Hf2TaInC2 (#194)
functional: r²SCAN
nearest-neighbour Hf–C distance: 2.22 Å
nearest-neighbour Ta–C distance: 2.29 Å
nearest-neighbour Hf–In distance: 3.12 Å

Zr10Bi7 (P-31m)
functional: r²SCAN
average Bader charge of Zr: 1.02 e
average Bader charge of Bi: -1.45 e

MgNi2P2 (#139)
functional: r²SCAN
remark: metallic, and in good metals electrons carry most of the heat
electronic thermal conductivity from the Wiedemann–Franz law at 300 K: 45 W m-1 K-1
bulk modulus divided by modulus of rigidity: 3.16
longitudinal wave speed cL: 6.32 km s⁻¹
vt: 2.98 km s⁻¹
average speed of sound: 3.35 km s⁻¹
θD: 424 K
minimum lattice thermal conductivity κ_min: 1.2 W m-1 K-1

C24H12N2S2 (P-1)
functional: r²SCAN+rVV10
V/N: 10.9 Å³/atom